DFT results

tetragonal MnFe [P4/mmm], -4.5% (100) biaxial strain by PBEsol (remark: doubtful) => DOS within ~0.2 eV of EF 1.454 states/eV per atom, average Fermi velocity 3.414 10⁵ m/s, strain energy Es 95.82 meV atom⁻¹, average in-plane stress (σxx + σyy)/2 (tensile > 0) -35.65 GPa
Ga2TeSe [P-6m2], at 4 GPa by PBE+D3(BJ) => lowest optical-branch frequency at the BZ center (negative for an imaginary mode) 30.27 1/cm
InBr, sheet by r2SCAN => CBM depth below vacuum 2.45 eV
monoclinic InAlAsSb [Pm] by PBE => lattice parameter a 6.186 Å, lattice parameter b 4.371 Å, length of lattice vector c 8.762 Å, mass density 4.745 g/cm3, average nearest-neighbor distance ⟨dNN⟩ 2.603 Å, conventional unit-cell parameter β 90.05 deg
Ta3W4 [R3], +3% shear strain between [1-100] and [11-20] by PBE => average nearest-neighbor distance ⟨dNN⟩ 2.739 Å, shortest Ta nearest-neighbour distance 2.726 Å, longest center-to-vertex distance in the Ta coordination polyhedron 3.301 Å
cubic KSF [Fm-3m] by LDA => static dielectric constant 4.8
orthorhombic ordered Sn1.5Ge2.5C [Imm2], +1.5% (001) biaxial strain by PBE => strain energy Es 3.381 meV atom⁻¹, average in-plane stress (σxx + σyy)/2 (tensile > 0) 1.611 GPa
InBPAs [P3m1] by PBE => DOS within ~0.2 eV of EF 0.060 states/eV per atom